Calculated properties

Task: estimate the HSE06 (relaxed in HSE06) result for fluorine interstitial (F_i) in a-In-Ga-Zn-O with In:Ga:Zn = 10:1:1 (remark: a learned potential made the glass; not checked against measurements; a lower hop is often missed; one hop doesn't show how mobile it is; the sites that gave a value needn't be typical).
Answer: σ(Ea) over sites, lowest single hop of F, q = -1 0.51 eV

Q: What does HSE06 (relaxed in HSE06) give for fluorine interstitial (F_i) in a-In-Ga-Zn-O with In:Ga:Zn = 1:2:1 (remark: a learned potential made the glass; not checked against measurements; a lower hop is often missed; one hop doesn't show how mobile it is)?
A: The σ(Ea) over sites, lowest single hop of F, q = -1 is 0.34 eV.